DFT results

At the HSE06 level, Ba2LaNbO6 (C2/m) shows a unit-cell parameter a of 10.49 Å, a lattice parameter b of 6.075 Å, a length of lattice vector c of 6.142 Å, a calculated density of 6.246 g/cm³, an avg. NN distance rNN of 2.172 Å and an average distance between Ba and its 5 nearest neighbours of 2.773 Å. According to r2SCAN, Li substituting for Zn in ZnMn3O7 (R-3) (1 in 4) (remark: not the ground state) has a unit-cell parameter a of 7.511 Å, a length of lattice vector c of 14.30 Å, a doped-site bond distance d_avg, averaged over the 4 nearest neighbours of 1.964 Å and a per-atom volume change ΔV/V0 of -0.428 %. According to r2SCAN, Ti₂TaMn (P4/mmm) has a unit-cell parameter a of 2.985 Å, a length of lattice vector c of 6.888 Å, a calculated density of 8.970 g/cm³, an avg. NN distance rNN of 2.640 Å and a shortest nearest-neighbor distance of 2.545 Å. According to PBEsol, a ruthenium substitutional on indium in hexagonal InGaO₃ (1 in 6) has a unit-cell parameter a of 3.312 Å, a length of lattice vector c of 11.98 Å, a doped-site bond distance d_avg, averaged over the 6 nearest neighbours of 2.039 Å and a per-atom volume change ΔV/V0 of -1.403 %. At the r2SCAN level, a hafnium substitutional on vanadium (site 1 of 2) in VTaNbC₃ (P3m1) (16.7% Hf) shows a unit-cell parameter a of 3.120 Å, a length of lattice vector c of 15.18 Å, a doped-site bond distance d_avg, averaged over the 6 nearest neighbours of 2.228 Å and a per-atom volume change ΔV/V0 of 1.896 %. At the r2SCAN+D3(BJ) level, Sn₃O₄ (tritin tetroxide) (P2₁/c) shows a unit-cell parameter a of 8.157 Å, a lattice parameter b of 4.849 Å and a length of lattice vector c of 5.756 Å. According to r2SCAN, TiMnCoGe (F4̄3m) has a unit-cell parameter a of 5.772 Å. According to r2SCAN, a lead substitutional on antimony in Ti₂Ni₉Sb (P4/mmm) (1 in 4) has a unit-cell parameter a of 3.623 Å, a length of lattice vector c of 10.83 Å, a doped-site bond distance d_avg, averaged over the 12 nearest neighbours of 2.641 Å and a per-atom volume change ΔV/V0 of 0.503 %.